Simulation summary

Y4Ni3Al16 (space group P4/mmm)
functional: r²SCAN
energy of formation: -0.51 eV per atom

InAl3As4 (space group P-43m)
functional: HSEsol
energy of formation: -0.53 eV per atom

D019 Ti3Al
functional: r²SCAN
energy of formation: -0.30 eV per atom
experimental value: formation enthalpy -100.4 kJ/mol, or -0.2602 eV/atom (300 K)

Lu2CBi (space group P63/mmc)
functional: r²SCAN
energy of formation: -0.75 eV per atom

Sr3UN4 (space group Fmm2)
functional: r²SCAN
energy of formation: -1.26 eV per atom

Bi2Ge2Se5 (space group P-3m1)
functional: r2SCAN+D4
energy of formation: -0.31 eV per atom

CrNi6Sn (space group P4/mmm)
functional: r²SCAN
energy of formation: -0.04 eV per atom

Ta2Cr (space group I4/mmm)
functional: r2SCAN+rVV10
energy of formation: 0.06 eV per atom

TiMo (space group Pm-3m)
functional: r²SCAN
energy of formation: 0.00 eV per atom

chalcopyrite AgAlTe2
functional: HSE06+D3
energy of formation: -0.39 eV per atom

SrMg3GeN4 (space group Cm)
functional: r²SCAN
energy of formation: -0.84 eV per atom

TbCuTe2 (space group P3m1)
functional: r2SCANh
energy of formation: -1.13 eV per atom